At the r2SCAN on r2SCAN+rVV10 geometries level, a Si atom (bonded to 2 O and 2 C) of intact adsorbed SiMe2(OMe)2 on uncovered (111) face of copper (coverage 1.14 × 10¹⁴ cm⁻²) (remark: the hole is probably overscreened in this small cell) shows a Bader charge of Si (with the core hole, counting its charge) of 2.58 e and an adsorbate's gain of Bader electrons with the core hole (which overstates the charge transfer) of 0.38.